{"compound": "ordered Ba0.5Sr0.5Cd2InGa", "space_group": "Amm2, No. 38", "method": "MS-B86bl", "energy of formation [eV per atom]": -0.37}
{"compound": "Cs3SeO4H", "space_group": "P-43m, No. 215", "method": "HSE06", "energy of formation [eV per atom]": -1.15}
{"compound": "ordered RbI0.5Cl0.5", "space_group": "Amm2, No. 38", "method": "HSE06", "energy of formation [eV per atom]": -1.85}
{"compound": "Ba2Pt2Zn", "space_group": "R-3m, No. 166", "method": "LDA", "remark": "doubtful: it includes the strain energy of another functional's geometry", "energy of formation [eV per atom]": -0.48}
{"compound": "Ta2IrCo5", "space_group": "Amm2, No. 38", "method": "PBEsol", "energy of formation [eV per atom]": -0.33}
{"compound": "CaLaRu4P4", "space_group": "Cmmm", "method": "HSE06", "energy of formation [eV per atom]": -1.16}
{"compound": "CrFe5Ir2N2", "space_group": "I4/mmm, No. 139", "method": "PBEsol", "remark": "doubtful", "energy of formation [eV per atom]": -0.15}
{"compound": "AlSbSiS", "space_group": "P3m1, No. 156", "method": "HSE06+D3(BJ)", "energy of formation [eV per atom]": -0.38}
{"compound": "CuCd2GaSe4", "space_group": "I-42m", "method": "HSE06", "energy of formation [eV per atom]": -0.68}
{"compound": "TiWP", "space_group": "Pmmn, No. 59", "method": "vdW-DF-cx", "remark": "doubtful: it includes the strain energy of another functional's geometry", "energy of formation [eV per atom]": -0.65}
{"compound": "Na2KPS4", "space_group": "I-42m, No. 121", "method": "SG4", "energy of formation [eV per atom]": -0.87}
{"compound": "Cd2GaAl2", "space_group": "P2/m, No. 10", "method": "r²SCAN", "energy of formation [eV per atom]": 0.21}